Simulation summary

DD-PBE0 run on B substituting for Si at the Σ3 (112)[1-10] symmetric tilt grain boundary in diamond-cubic Si, charge 0, GB area of 1.45 nm² per solute atom (remark: not checked against measurements; its zero is rough, as the thin grains aren't like the bulk; a carrier is delocalized, so it depends on the cell's size; its electronic state is unsure) finished: segregation energy from a substitutional site in bulk Si (negative if bound) (most stable site) = -0.21 eV